Q: What does r2SCAN give for Ti2TaNbC4 in P2/m?
A: The Ti 3d projected DOS at the Fermi level (states/eV per Ti atom) is 0.41, the Ta 5d projected DOS at the Fermi level (states/eV per Ta atom) is 0.36, the Nb 4d projected DOS at the Fermi level (states/eV per Nb atom) is 0.50 and the C 2p projected DOS at the Fermi level (states/eV per C atom) is 0.15.

Task: estimate the r2SCAN result for UNpNiOs in F$\bar{4}$3m, No. 216.
Answer: average volume per atom 16.1 Å³/atom